Crystal	Space group	Case	Method	Oxygen-17 quadrupole coupling constant (QCC) [MHz]	N↑ − N↓ in the atom's Voronoi cell [electrons]
α-quartz SiO2	P3221	Mg on Si's site next to a vacancy of O, charge -1, spin 1/2, about C1 symmetry, nucleus: O with 2 Si at 1.61 to 1.62 Å, 1.62 Å from the atom with the most spin	r2SCAN on HSE06 geometries	-4.92	0.075
baddeleyite-type hafnium(IV) oxide	-	Ta_Hf defect, charge -1, spin 1, about C1 symmetry, nucleus: O with 2 Hf at 2.00 to 2.07 Å and 1 Ta at 2.11 Å, 2.11 Å from the atom with the most spin	r2SCAN on HSE06 geometries	-1.48	0.082